Formula  Case  Theory  Remark  Result
Si(100)-(2×1) slab with one H per dimer atom, after 1.7 HCl molecules per nm² are adsorbed  reaction HCl(g) → HCl(surface, split or whole), 1.18 nm² supercell  rev-vdW-DF2//r2SCAN+rVV10  r2SCAN+rVV10 missed its lab check on metals; a rebuilt layer, which a real surface needn't reach  ΔEr averaged over coverage from 0 to this value -1.02 eV; avg. reaction energy, initial coverage 0.8 nm⁻², final coverage as stated -1.03 eV
I-covered Al(111) at a coverage of 3.6 I atoms/nm², starting from the clean surface  reaction 1/2 I2(g) → I(surface), 0.83 nm² supercell  r2SCAN+rVV10  this method missed its lab check  ΔEr averaged over coverage from 0 to this value -1.47 eV; avg. reaction energy, initial coverage 1.2 nm⁻², final coverage as stated -1.48 eV
F-covered Mo(110) at a coverage of 28.6 F atoms/nm², starting from the clean surface  reaction 1/2 F2(g) → F(surface), 0.84 nm² supercell  rev-vdW-DF2//r2SCAN+rVV10  r2SCAN+rVV10 missed its lab check; a rebuilt layer, which a real surface needn't reach  ΔEr averaged over coverage from 0 to this value -3.40 eV; avg. reaction energy, initial coverage 21.5 nm⁻², final coverage as stated -2.88 eV
initially bare monoclinic HfO2(-111), after adsorbing 0.8 HF per nm²  reaction HF(g) → HF(surface, split or whole), 1.31 nm² cell  RPBE//r2SCAN+rVV10  not checked against measurements; a rebuilt layer, which a real surface needn't reach  ΔEr averaged over coverage from 0 to this value -1.39 eV